When Ni7FeO8 [#139] is calculated with r2SCAN+U, the atomic volume is 9.3 Å³ per atom.
We ran r2SCAN on Cs2Rb3Ti8O18 [Pm] and found that its theoretical density is 4.41 g/cc, its formation energy with respect to competing phases is 38 meV/atom, its cohesive energy (E_coh) is 5.96 eV per atom and its DOS(EF) is 0.18 per eV per atom.
When L12 LaPd3 is calculated with r2SCAN, the theoretical density is 10.26 g/cc, the cohesive energy (E_coh) is 4.88 eV per atom and the DOS(EF) is 0.23 per eV per atom.
When the (0001) surface of Bi3SCl7 [P3m1] is calculated with r2SCAN+D4, the surface formation energy is 0.07 J/m².
When Rb2AlBO4 [#216] is calculated with r2SCAN, the atomic volume is 13.0 Å³ per atom.
When NaY2CuO4 [#164] is calculated with HSE06, the atomic volume is 14.5 Å³ per atom.
We ran r2SCAN on InAl4N5 [Cmc21] and found that its atomic volume is 11.3 Å³ per atom.
When LiCuSi2B12 [#7] is calculated with HSE06, the B (HSE06) is 183 GPa, the G_HSE06 is 140 GPa and the E (HSE06) is 335 GPa.
We ran r2SCAN+rVV10 on Ba2AgBiTe [#194] and found that its theoretical density is 6.48 g/cc, its formation energy with respect to competing phases is 3 meV/atom and its cohesive energy (E_coh) is 3.85 eV per atom.
We ran r2SCAN+rVV10 on Zn3BeSe4 [I-42m] and found that its theoretical density is 5.15 g/cc, its formation energy with respect to competing phases is 8 meV/atom and its cohesive energy (E_coh) is 3.31 eV per atom.
We ran r2SCAN+rVV10 on RbBa2PCl2 [#194] and found that its atomic volume is 35.1 Å³ per atom.
We ran HSE06 on MgMnO3 [R3c] and found that its calculated smallest direct gap is 2.55 eV, its theoretical density is 4.53 g/cc and its formation energy with respect to competing phases is 73 meV/atom.
We ran r2SCANh on Ti5Sn17Sb2O48 [C2] and found that its calculated band gap Eg is 0.49 eV.
We ran r2SCAN+rVV10 on the (001) Hf2TaTe2 surface [#139] and found that its vacuum work function is 3.89 eV.
We ran r2SCAN+D4 on the (011) GaAl2Te3 surface [#36] (remark: may be polar) and found that its surface formation energy is 0.44 J/m².
We ran r2SCAN on the (310) LiMg4RhF12 surface [#4] and found that its intramolecular bond distance in adsorbed CO is 1.130 Å.
We ran r2SCAN on the (110) CaPd2Ga2 surface [#70] and found that its vacuum work function is 3.59 eV.
We ran HSE06 on Tb4O4(O2)Cl2 [R-3m] and found that its theoretical density is 6.31 g/cc and its formation energy with respect to competing phases is 63 meV/atom.
As measured, MgSiN2 (Pna21) has a density of 3.14 g/cm³ (ceramic, 300 K). When chalcopyrite MgSiN2 [I-42d] is calculated with r2SCAN, the theoretical density is 3.17 g/cc, the formation energy with respect to competing phases is 33 meV/atom and the cohesive energy (E_coh) is 5.32 eV per atom.
When BaCu2TiS4 [#152] is calculated with HSE06, the atomic volume is 22.2 Å³ per atom.
When MnTa3S6 [#182] is calculated with r2SCAN+rVV10, the heat of formation is -1.29 eV per atom.
We ran r2SCAN on the (001) Sr2ZrGeO6 surface [#87] and found that its surface formation energy is 1.26 J/m².
We ran r2SCAN+U+rVV10 on TlFe(CO3)(SeO3) [#159] and found that its largest local moment is 3.99 Bohr magnetons, its magnetisation μ0M is 0.00 T and its ferromagnetic stabilization energy relative to the lowest competing magnetic order is -22 meV per magnetic atom.
When MgScInS4 [#115] is calculated with r2SCAN+rVV10, the atomic volume is 21.9 Å³ per atom.